We ran GGA-PBEsol on InSn2Sb (I-42d, tetragonal) and found that its near-Fermi-level density of states (DOS, window half-width ≈ 0.2 eV) is 0.062 states/eV per atom.
We ran MS1 on the (100) surface of InAl8 (I4/mmm) (4.4 Å film) and found that its near-Fermi-level density of states (DOS, window half-width ≈ 0.2 eV) is 0.521 states/eV per atom.
We ran optB88-vdW on a sheet of GeSSe (Pmm2) (2 layers) and found that its near-Fermi-level density of states (DOS, window half-width ≈ 0.2 eV) is 0.105 states/eV per atom.
When V4GeSiN2 (P-6m2) is calculated with LDA, the near-Fermi-level density of states (DOS, window half-width ≈ 0.2 eV) is 0.840 states/eV per atom.
When the (100) face of ordered ZrIn0.5Al0.5 (I-4m2, tetragonal) (10.4 Å slab) is calculated with BLYP, the near-Fermi-level density of states (DOS, window half-width ≈ 0.2 eV) is 0.853 states/eV per atom.
When PdAu2Sn4 (C2/m) is calculated with GGA-PBEsol, the near-Fermi-level density of states (DOS, window half-width ≈ 0.2 eV) is 0.338 states/eV per atom.
We ran r2SCAN+D3(BJ) on an ultrathin sheet of NbAsSe5 (P2_1/m, monoclinic) (1 layer thick) and found that its near-Fermi-level density of states (DOS, window half-width ≈ 0.2 eV) is 0.362 states/eV per atom.
When the (0001) face of Ta2MoCo9 (P-3m1, trigonal) (18.6 Å slab) is calculated with HSE06, the near-Fermi-level density of states (DOS, window half-width ≈ 0.2 eV) is 0.440 states/eV per atom.